Calculated properties

PBEsol on r²SCAN geometries predicts that tin in place of an nickel atom in amorphous Ni$_{50}$Zr$_{50}$ (averaged over sites) (remark: the same calculation in r2SCAN missed its lab check; a learned potential made the glass; some hops differ from the host atom's; only 2 sites gave a value; sites were chosen for an easy hop of the host's atom) has a ΔE$_{a}$ vs Ni self-diffusion, vacancy hop (barrier difference − binding) of -0.54 eV. r²SCAN predicts that Re on Ni's site in amorphous Ni50Zr50 (mean over sites) (remark: this method missed its lab check; a learned potential made the glass; only 1 site gave a value; sites were chosen for an easy hop of the host's atom) has a ΔE$_{a}$ vs Ni self-diffusion, vacancy hop (barrier difference − binding) of 0.28 eV. PBEsol on r²SCAN geometries gives germanium in place of an nickel atom in amorphous Ni$_{60}$Nb$_{40}$ (averaged over sites) (remark: the same calculation in r2SCAN missed its lab check; a learned potential made the glass; only 2 sites gave a value; sites were chosen for an easy hop of the host's atom) a ΔE$_{a}$ vs Ni self-diffusion, vacancy hop (barrier difference − binding) of -0.36 eV. r²SCAN gives tin in place of an nickel atom in amorphous Ni$_{60}$Nb$_{40}$ (averaged over sites) (remark: this method missed its lab check; a learned potential made the glass; only 1 site gave a value; sites were chosen for an easy hop of the host's atom) a ΔE$_{a}$ vs Ni self-diffusion, vacancy hop (barrier difference − binding) of -0.39 eV.